- monoclinic HfO2 (P2_1/c, monoclinic), Pb on the Hf site, charge -1, spin 1/2, about C1 symmetry, nucleus: O with 3 Hf at 2.12 to 2.21 Å and 1 Pb at 2.40 Å, 2.4 Å from the atom with the most spin: HSE (remark: this charge is never the stable one) isotropic part of the ¹⁷O hyperfine tensor -32.7 MHz, ¹⁷O anisotropic hfi parameter (A∥ − a)/2 -10.3 MHz, ¹⁷O nuclear quadrupole coupling e²Qq/h -0.66 MHz, asymmetry parameter η 0.89, atomic spin population (Voronoi partitioning) 0.068 electrons, N_s↑ − N_s↓ in the atom's PAW sphere 0.004 electrons
- O vacancy with added H near the amorphous ZrO2/amorphous SiO2 interface, 0.3 Å into the amorphous ZrO2 from interface 1: r²SCAN (remark: one site in one model; a metastable level in HSE06; includes a wider rearrangement of the stack; its depth differs with its charge; the same calculation in HSE06 missed its lab check) (0/-1) charge transition level above the VBM of amorphous ZrO2 2.74 eV
- a-Ga-Zn-O (cation ratio Ga:Zn = 1:1), O atom (bonded to 1 Ga and 3 Zn; 2.63 Å from the defect) at an O vacancy holding one H (charge +1; as H on metal; the missing O was bonded to 1 Ga and 3 Zn; nearest metals Zn at 1.9 Å, Zn at 1.9 Å, Ga at 2.0 Å, Zn at 2.4 Å and Zn at 3.7 Å): r²SCAN (remark: such values missed their lab check; a learned potential made the glass) oxygen-17 quadrupolar coupling C_Q -1.60 MHz, electric field gradient asymmetry parameter 0.81
- IrF6* → IrF5* + F* on Ir(211) precovered with 3.7 Al/nm², 1.09 nm² cell: RPBE//rev-vdW-DF2 (remark: the surface itself rearranges; the top lies below the separated reactants or products) E_TS − E(gas-phase reactant) -4.20 eV
- amorphous 1:2:1 indium-gallium-zinc oxide, In atom (bonded to 6 O; 3.96 Å from the defect) at interstitial H (charge -1; as H on metal; nearest metals Ga at 1.6 Å, Ga at 1.8 Å, Ga at 2.8 Å, In at 3.0 Å and Ga at 3.2 Å): LAK on r2SCAN geometries (remark: such values missed their lab check, which had only other elements; a learned potential made the glass; usually not the lowest form at this charge) QCC C_Q for In-115 -180 MHz
- bare Ru(0001), band of the N-C stretch of CH3 bonded to N (one mode per cell) at the reacting site after the step NMe2* → NMe* + CH3* (earlier: NMe2 is adsorbed alone), 1.0 nm² cell: rev-vdW-DF2 (remark: not checked against measurements; the product may have lower forms) infrared band strength per cell for out-of-plane polarisation 5.9 km/mol
- a-In-Zn-O (cation ratio In:Zn = 2:1), O atom (bonded to 4 In at 2.19 to 2.34 Å), defect-free, quenched sample 6: LAK on r2SCAN geometries (remark: such values missed their lab check; a learned potential made the glass) oxygen-17 quadrupolar coupling C_Q 2.63 MHz
- 4H-SiC (P6_3mc, hexagonal), complex of P on the C site and Mg on the Si site, 4H polytype, charge -1, on the C site with 4 Si at 1.89 Å and the Si site with 4 C at 1.88 to 1.89 Å, atom: P with 3 Si at 2.12 to 2.13 Å and 1 Mg at 2.32 Å, part of the defect: HSE06 ΔSCF on r2SCAN geometries (remark: such values missed their lab check, which had only other elements) P 2p core-level binding energy shift relative to substitutional P on the Si site in charge state +1 -4.65 eV